Within DFT (r2SCAN), oxygen vacancy (V_O) in amorphous tin zinc oxide with Sn:Zn = 1:2 (remark: a learned potential made the glass; probably too shallow; leaves out levels buried in the valence band; some of its traps are shallow in r2SCAN, and may ionise in a larger cell) is found to have a standard deviation over sites of the occupied Kohn-Sham defect level, charge 0 of 0.26 eV.
The (01-12) surface of Co (space group P63/mmc) (16.0 Å slab, relaxed in the 1×1 cell, cut between atomic planes 0.97 Å apart, for the Co atom 1.31 Å below the outermost atom) was studied in DFT (PBEsol), where its outward displacement from the ideal bulk position equals 0.04 angstrom, its in-plane shift Δr∥ from the bulk lattice site equals 0.00 angstrom, its Bader charge equals -0.06 e, its shortest Co-Co interatomic distance equals 2.406 angstrom and its magnetic moment on the atom equals 1.59 μB.
Al(CH3)2Cl* → Al(CH3)2* + Cl* on Co-precovered Al/Co-terminated CoAl(110) (17.6 Co/nm²) (0.91 nm² cell) was studied in RPBE//rev-vdW-DF2 (remark: may include the slab's own magnetism; no saddle, as the path falls straight to the products; a reactant or product has no intact minimum; further bonds break past the saddle), where its peak energy of the proposed reaction pathway with respect to the gaseous reactant equals -0.41 eV.
Within rev-vdW-DF2//r2SCAN+rVV10, the reaction O-H* + O-Zr(NEt2)3* → (O)2Zr(NEt2)2* + HNEt2 (later ligand exchange; following O-H* + Zr(NEt2)4 → O-Zr(NEt2)3* + HNEt2; the grafted Zr is bonded to one O of the surface) on amorphous SiO2 with 4.1 OH per nm² (1.45 nm² cell) (remark: not checked against measurements; one patch of a glass that a learned potential made) is found to have a reaction energy, separated-product limit, at the best site found of -0.20 eV.
Within PBEsol ΔSCF on r2SCAN+rVV10 geometries, an N atom (in C2H6N; bonded to 2 C, and to Hf of the surface) of the adsorbed product of the step Sn(NMe2)4 → Sn(NMe2)3* + NMe2* on pristine (-111) facet of m-HfO2 (coverage 0.76 per nm²) (remark: its lab check passed, but had no case like this; the product may have lower forms) is found to have an EB(N 1s) (adsorbate-free surface E_vac = 0, calibrated to one experimental line) of 402.34 eV.
Within RPBE on rescaled r2SCAN geometries, an isolated 3.08 nm thick (111) slab of rhodium (Rh) (space group Fm-3m) (14 atomic layers, with 8 O atoms/nm² adsorbed in an ordered layer on the top face) (remark: not checked against measurements) is found to have a surface binding energy per adsorbed O atom with respect to ½ O2 (negative if favourable, not ZPE-corrected) of -1.56 eV.
Within RPBE on rescaled r2SCAN geometries, an excess bromine atom in a-W2N (in one cell, at the most stable site, with nearby atoms W 2.55, W 2.68, W 2.73, N 2.89, W 2.93, W 2.95, W 3.21 Å away, without zero-point energy) (remark: not checked against measurements; a site's energy may be too low, if the glass itself settled; a most stable site has a host atom moved to another place, and a lower one may have been missed; a learned potential made the glass) is found to have an energy of solution per solute atom at the most favorable site with respect to gas-phase Br2 of 1.34 eV.
S substituting Cu at the metastable Σ5 (310)[001] symmetrical tilt grain boundary of θ-CuAl2 (one solute atom per 0.91 nm²) was studied in DFT (r2SCAN) (remark: not checked against measurements; the solute relaxes over 1 Å off that site), where its segregation energy from its most stable form, off the lattice sites beside an empty Cu site, in bulk CuAl2 (negative if bound) (most stable site) equals -1.47 eV.